Calculations on Cr on C's site in C (Fd-3m) (charge -1, 1 unpaired electron, no free-carrier scattering) with HSE06 (partly with r²SCAN force constants) + T-matrix and Boltzmann transport (remark: the same calculation in r2SCAN missed its lab check on dopants that give free carriers; leaves out scattering by the defect's spin or reorientation; rough, as it's largely extrapolated to long waves; rough, as its electronic state depends on the k-points) yield a lattice thermal conductivity at 300 K (1e21 defects/cm³) of 206 W/(m K).
With r²SCAN+rVV10, we obtain for a bilayer of GaSe-type Ga2SSe (S-Ga-Ga-Se from the bottom) on SnS2 with its upper layer shifted 5/12 of the cell's long diagonal from AbC CaaC stacking (sites lettered from the bottom, anions in capitals, strained to a common lattice, AbC AbbA is at 1/3) (remark: not checked against measurements) an energy relative to AbC AbbA stacking of 8.68 meV per unit cell, an interlayer spacing between the facing atomic planes of 3.176 Å and an electrostatic potential step (vacuum above minus below) of 241.6 mV.
With HSE06-D3(BJ)//r²SCAN+rVV10, we obtain for the reaction (O)2Ti(NMe2)2* + H2O → (O)2Ti(NMe2)(OH)* + HNMe2 (co-reactant's ligand exchange; following O-H* + Ti(NMe2)4 → O-Ti(NMe2)3* + HNMe2 and then O-H* + O-Ti(NMe2)3* → (O)2Ti(NMe2)2* + HNMe2; the grafted Ti is bonded to two O of the surface) on hydroxylated anatase TiO2(001) surface with a terminal OH density of 4.7 nm⁻² (1.28 nm² cell) (remark: not checked against measurements; the starting fragment isn't quite the equation's) a reaction energy (from the separated reactants to the separated products) of -0.19 eV, a reaction energy (from the separated reactants to the adsorbed products, before desorption) of -1.12 eV and a desorption energy of the gaseous product of 0.93 eV.
With PBE0-D3(BJ)//ωB97X-D3(BJ), we obtain for the gas-phase reaction BI2CH3 + HI → BI3 + CH4 a reaction enthalpy at 298 K of -40.2 kJ/mol.
Calculations on the reaction HCl(g) → HCl(surface, split or whole) on α-quartz SiO2(10-10) with 7.6 vicinal silanols per nm², after adsorbing 0.8 HCl per nm² (1.31 nm² cell) with HSE06//r²SCAN+rVV10 (remark: not checked against measurements) yield a mean reaction energy (from zero up to this coverage) of -0.22 eV.
Calculations on F on O's site next to Si on Ge's site in alpha-quartz GeO2 (P3121) (charge +1, C1 symmetry, local vibrational mode: the 6th highest of 9, in a phonon gap) with r2SCAN meta-GGA yield a share of the mode's kinetic energy (on the defect's F) of 0.06 and a share of the mode's kinetic energy (on an O 1.62 Å from the defect's Si, the 3rd highest in share of 3 such) of 0.05.
With ωB97M-V//r²SCAN+rVV10, we obtain for MoO2Cl2 adsorption on the bare tetragonal-phase SrTiO3(001) slab, SrO termination (coverage 0.83 per nm², intact) (remark: not checked against measurements; the real surface's reconstruction is left out) an adsorption energy (negative if bound) of -3.87 eV.
Calculations on a Si atom (in Cl3Si; bonded to 3 Cl, and to P of the surface) of reacted SiCl4 (split into Cl3Si (on P) and Cl (on In)) on bare InP(110) (coverage 0.68 per nm²) with r²SCAN ΔSCF on r²SCAN+rVV10 geometries (remark: its lab check passed, but had no case like this; other products may be lower) yield a core-level Si 2p3/2 binding energy (from the vacuum level of the adsorbate-free surface, calibrated to one measured line) of 107.91 eV.
Calculations on an In atom (bonded to 6 O; 3.16 Å from the defect) at an O vacancy holding two H (charge 0; as two H on metals; the missing O was bonded to 2 In and 2 Ga; nearest metals Ga at 1.6 Å, Ga at 1.9 Å, In at 2.9 Å, In at 3.4 Å and In at 3.5 Å) in In-Ga-Zn oxide (amorphous, 3:2:1 metal atomic ratio) with r2SCAN meta-GGA (remark: not checked against measurements; a learned potential made the glass; includes a lasting rearrangement of the glass; with the core hole its sign may differ) yield an initial-state In 1s binding-energy shift (relative to its element's mean in the defect-free film) of 0.69 eV and an initial-state In 1s binding-energy shift (relative to the same atom without the defect) of 0.30 eV.
With r²SCAN ΔSCF, we obtain for the metal atom (of those within 4 Å) whose 1s level changes most at an O vacancy (charge +2) in amorphous Ga-Zn mixed oxide with a molar Ga-to-Zn ratio of 1:5 (remark: not checked against measurements; a learned potential made the glass; without the cell's charged background, about 0.2 eV higher per unit of positive charge; some sites include a lasting rearrangement of the glass) a core-level Ga 2p binding-energy shift (relative to its element's mean in the defect-free film, mean over 4 sites where that is Ga) of 0.91 eV, a core-level Ga 2p binding-energy shift (relative to its element's mean in the defect-free film, lowest of 4 sites where that is Ga) of 0.58 eV, a core-level Ga 2p binding-energy shift (relative to its element's mean in the defect-free film, highest of 4 sites where that is Ga) of 1.20 eV, a core-level Zn 2p binding-energy shift (relative to its element's mean in the defect-free film, mean over 25 sites where that is Zn) of 0.90 eV, a core-level Zn 2p binding-energy shift (relative to its element's mean in the defect-free film, lowest of 25 sites where that is Zn) of -0.13 eV and a core-level Zn 2p binding-energy shift (relative to its element's mean in the defect-free film, highest of 25 sites where that is Zn) of 1.94 eV.
Calculations on Te(S) in greenockite (CdS) (with the pure elements as reservoirs) with HSE06 hybrid DFT (remark: not checked against measurements) yield a formation energy with Fermi level in mid gap of 0.78 eV, a most stable charge with Fermi level in mid gap of 0.00 e and a formation energy with Fermi level at valence band top (charge 0) of 0.78 eV.
Calculations on an In atom (bonded to 6 O; 3.81 Å from the defect) at an O vacancy holding two H (charge 0; as two H on metals; the missing O was bonded to 4 In; nearest metals In at 1.9 Å, In at 2.1 Å, In at 2.4 Å, In at 2.6 Å and In at 3.4 Å) in amorphous In-Zn mixed oxide with a molar In-to-Zn ratio of 2:1 with HSE06 on r²SCAN geometries (remark: such values missed their lab check, which had only other elements; a learned potential made the glass) yield a quadrupole coupling C_Q of ¹¹⁵In of 235 MHz.
Calculations on an O atom (bonded to 2 In and 2 Zn; to 2 In and 3 Zn without the defect; 3.14 Å from the defect) at an O vacancy (charge 0; the missing O was bonded to 2 In and 2 Zn; nearest metals Zn at 2.1 Å, Zn at 2.2 Å, In at 2.3 Å, In at 2.6 Å and Zn at 3.3 Å) in amorphous In-Zn mixed oxide with a molar In-to-Zn ratio of 1:2 with HSE06 on r²SCAN geometries (remark: such values missed their lab check; a learned potential made the glass; the sign means little, as η is near 1) yield a quadrupole coupling C_Q of ¹⁷O of -3.08 MHz.
With LAK on r²SCAN geometries, we obtain for an O atom (bonded to 3 Ga at 1.77 to 1.95 Å) in Ga2O3 (amorphous) (defect-free, quenched sample 8) (remark: such values missed their lab check; a learned potential made the glass) a quadrupole coupling C_Q of ¹⁷O of 5.05 MHz.
With ωB97M-V/C-PCM//B3LYP-D4, we obtain for the aqueous cleavage of the Zn-O bond of Zn(OH)(H2O)2-OZn(OH)(H2O)2 (a cluster model of an oxide of In, Ga, Zn or Sn, such as IGZO or ITO) by two HF (3 further explicit waters, etchant at 1 mol/L, its parts already together, a path on which the metal first binds the new group) (remark: this method missed its lab check; the metal has fewer neighbors than in many solids, so may react far more easily than its film; the metal may hold too few waters; ωB97M-V's barriers on metals are below measured ones; forms with a further bridge, which can be much lower, were left out) a Gibbs energy barrier at 25 °C (largest rise from the reactants or any minimum reached first) of 47.7 kJ/mol and a log10 of the Eyring rate per bond in s⁻¹ (25 °C, 1 mol/L of preassociated etchant) of 4.4.
With HSE06 on r²SCAN geometries, we obtain for P63mc GaN containing 2.7×10²¹ cm⁻³ of Ti_Ga substitutional defects (6.25% of Ga sites) (periodic array of neutral dopants, at the undoped r2SCAN lattice, site symmetry m, no spin-orbit coupling) (remark: not checked against measurements; another form is close in energy, and other methods may prefer it; one dopant per cell can't show mixed charge states) a number of free carriers per dopant in the host's bands of 0.00.
With r²SCAN+rVV10, we obtain for polar orthorhombic (Pca21) Hf0.5Zr0.5O2 with Sr on 6.25% of the cation sites and compensating vacancies on 3.12% of the O sites (clamped to the polar phase's (001) plane at 0% biaxial strain, in its own lowest orientation, one quasi-random Hf15Zr15Sr2O62 cell) a volume per cation site of 34.02 Å³ and a mean in-plane stress (positive if tensile) of 0.1 GPa.
Calculations on La diffusion via vacancies in Ag (#225) (on Ag's site, paired with a vacancy of Ag) with r2SCAN meta-GGA yield a Bader charge of La (at the transition state) of 1.49 e, a magnetic moment of La (at the transition state) of 0 μB, a relaxation volume (at the transition state) of 15.2 Å³ and a shortest La-Ag distance (at the transition state) of 2.96 Å.
Calculations on oxygen vacancy near the SiO2/Ge(001) interface (0.5 Å into the amorphous SiO2 from interface 1, total charge 0, reaction: Si-Ge + H2O → Si-OH + H-Ge) with HSE06 hybrid DFT (remark: one path at one site in one model; may include a change elsewhere in the stack; not checked against measurements) yield a reaction energy (final less initial state) of -0.28 eV.
Calculations on the reaction O-AlMe(OiPr)* + H2O → O-Al(OH)(OiPr)* + CH4 (co-reactant's ligand exchange; following O-H* + AlMe2(OiPr) → O-AlMe(OiPr)* + CH4; the grafted Al is bonded to one O and one OH of the surface) on hydroxylated hexagonal La2O3(0001), with 10.0 OH per nm² (1.20 nm² cell) with transition-state theory on ωB97M-V//r²SCAN+rVV10 (remark: r2SCAN+rVV10 missed its lab check on barriers) yield a log10 of the rate of crossing the barrier in s⁻¹ (from the gas at 1 Torr, per free site, 100 °C) of -5.8, a log10 of the rate of crossing the barrier in s⁻¹ (from the gas at 1 Torr, per free site, 200 °C) of -4.3, a log10 of the rate of crossing the barrier in s⁻¹ (from the gas at 1 Torr, per free site, 300 °C) of -3.3, a log10 of the rate of crossing the barrier in s⁻¹ (from the gas at 1 Torr, per free site, 400 °C) of -2.5, a log10 of the rate constant of crossing the barrier in s⁻¹ (from the adsorbed state, 100 °C) of -3.6 and a log10 of the rate constant of crossing the barrier in s⁻¹ (from the adsorbed state, 200 °C) of -0.3.
With r²SCAN+rVV10 + harmonic transition-state theory on rescaled rev-vdW-DF2 geometries and vibrations, we obtain for H diffusion into the Pt(111) surface (the most weakly bound atom of an adsorbed layer of 10.6 H atoms/nm² (5 per cell), with the others left on the surface, from its most stable site on the surface to that up to 2.15 Å deep, no tunneling) (remark: not checked against measurements) a log10 of the rate constant in s⁻¹ (200 °C) of 3.6, a log10 of the rate constant in s⁻¹ (300 °C) of 5.2 and a log10 of the rate constant in s⁻¹ (400 °C) of 6.4.
Calculations on a Si atom (bonded to 1 H at 1.48 Å, 1 N at 1.71 Å and 2 Si at 2.32 to 2.33 Å; bonded to the added H; 1.3 Å into the Si from the interface) at interstitial H (charge +1; 0.1 Å into the Si from the interface) in a stack of Si4O5N2 on Si(001) with HSE06 ΔSCF (remark: atoms' shifts narrowly missed their lab check; one small model of the interface; includes a wider rearrangement of the stack; atoms move off their sites; the frozen core made Si's shifts 12% too large in test molecules) yield a core-level Si 2p binding-energy shift (relative to the mean line inside the Si without the defect) of 0.79 eV.
With DFT (PBEsol), we obtain for a lone Cu adatom on the Zr-alloyed Al(111) surface, with Zr in 25% of top-layer sites (remark: not checked against measurements; the adatom is metastable, as it's lower once it enters or rearranges the surface; the added element's arrangement is assumed) a hopping diffusion barrier in the easiest direction of 0.098 eV.
With DD-PBE0 on HSE06 geometries, we obtain for P on the C site complexed with vanadium on the Si site in 4H-SiC (#186) (4H polytype, charge 0, spin 1, on the quasi-cubic site of C and the quasi-cubic site of Si, about C3v symmetry, nucleus: V with 4 C at 1.99 to 2.47 Å and 1 P at 2.28 Å, part of the defect and with the most spin) (remark: transition-metal guests' couplings missed their lab check; the orbital term is left out, and may be large) an isotropic ⁵¹V hyperfine coupling a of -73.5 MHz and an axial ⁵¹V hyperfine coupling b (A∥ = a + 2b) of 38.9 MHz.
Calculations on the reaction Ru(C2H5)Cp(CO)2* → Ru(CH3CH)Cp(CO)2* + H* on Ru(10-15) precovered with 8.9 O per nm² (1.69 nm² cell) with harmonic transition-state theory on RPBE//rev-vdW-DF2 (remark: the layer rearranges into a higher form than its reference, and a lower one may exist; the layer has a lower arrangement that the search missed; the search may have missed a lower arrangement of the layer; may be too fast, as any rise to the separated fragments isn't counted) yield a log10 of the forward rate constant in s⁻¹ (200 °C) of 2.6, a log10 of the forward rate constant in s⁻¹ (300 °C) of 4.4 and a log10 of the forward rate constant in s⁻¹ (400 °C) of 5.6.
With binary-encounter-Bethe (BEB) theory on G0W0 levels//ωB97X-D3(BJ), we obtain for gaseous Cr(CO)5(OH2) (name: aquapentacarbonylchromium) (remark: not checked against measurements) a total electron-impact ionization cross section at 8 eV of 0.146 Å², a total electron-impact ionization cross section at 10 eV of 0.842 Å², a total electron-impact ionization cross section at 12 eV of 1.49 Å², a total electron-impact ionization cross section at 15 eV of 2.52 Å², a total electron-impact ionization cross section at 20 eV of 6.41 Å² and a total electron-impact ionization cross section at 30 eV of 13.2 Å².
Calculations on (100) cleavage through a layer of substitutional F on N sites in TiN (#225) (2.79 F per nm² or 1 per 4 primitive cells of the plane, neutral cell, cut between atomic planes 2.12 Å apart, with Ti and N outermost on both sides) with PBEsol on rescaled r²SCAN geometries (remark: not checked against measurements) yield a change in the rigid work of separation per F atom (from the pure crystal's) of -0.64 eV, a peak traction (in rigid separation, estimated at r2SCAN's peak opening) of 30.5 GPa and a relative change in the peak traction (from the pure crystal's, estimated at r2SCAN's peak opening) of -9.0 %.
With r²SCAN+rVV10, we obtain for 2H-MoTe2 (P63/mmc) with Ge on 2.08% of the Te sites (5.4×10²⁰ cm⁻³) (bulk layered crystal, periodic array of neutral dopants, at the undoped r2SCAN+rVV10 lattice, site symmetry 3m) (remark: not checked against measurements) a mean nearest-neighbor distance of Ge of 2.573 Å, a shortest nearest-neighbor distance of Ge of 2.510 Å, a longest nearest-neighbor distance of Ge of 2.763 Å, a displacement of Ge from the lattice site of 0.69 Å and a mean nearest-neighbor distance of the replaced atom in the undoped host of 2.722 Å.
With rev-vdW-DF2, we obtain for the reaction HF* → F* + H* on Al/Cu-terminated θ-CuAl2(101) (remark: this method missed its lab check) an activation barrier from the adsorbed reactant of 0.03 eV and an energy of the transition state relative to the gas-phase reactant of -0.23 eV.
Calculations on a Zn atom (bonded to 4 O at 1.94 to 2.05 Å) in amorphous Ga-Zn mixed oxide with a molar Ga-to-Zn ratio of 1:2 (defect-free, quenched sample 7) with LAK on r²SCAN geometries (remark: such values missed their lab check; a learned potential made the glass) yield a quadrupole coupling C_Q of ⁶⁷Zn of -16.7 MHz.
Calculations on the aqueous cleavage of the Hf-N bond of Hf(NH2)3-NHHf(NH2)3 (a cluster model of a nitrogen-rich nitride of Hf) by F⁻ (3 further explicit waters, etchant at 1 mol/L, a path on which the metal first binds the new group) with LC-ωPBE-D3(BJ)/SMD//B3LYP-D4 (remark: this method missed its lab check; the change with temperature is unreliable; another path, with a much lower barrier, may be taken instead; the metal has fewer neighbors than in many solids, so may react far more easily than its film; the metal may hold too few waters; ωB97M-V's barriers on metals are below measured ones; forms with a further bridge, which can be much lower, were left out) yield a log10 of the Eyring rate per bond in s⁻¹ (80 °C, 1 mol/L of etchant) of 4.3.
Calculations on In on Hf's site next to interstitial Li in monoclinic HfO2 (P21/c) (charge -1, spin 1/2, about C1 symmetry, nucleus: O with 4 Hf at 2.14 to 2.24 Å, 3.84 Å from the atom with the most spin) with DD-PBE0 on HSE06 geometries (remark: this charge is never the stable one) yield an isotropic ¹⁷O hyperfine coupling a of -2.26 MHz, an axial ¹⁷O hyperfine coupling b (A∥ = a + 2b) of -3.43 MHz, a quadrupole coupling eQVzz/h of ¹⁷O of -0.76 MHz and a net spin on the atom (in its Voronoi cell) of 0.042 electrons.